DFT results

Calculations on SnCu<sub>2</sub>Lu<sub>2</sub> [P4/mbm] with r²SCAN yield a volume of 19.6 Å³/atom.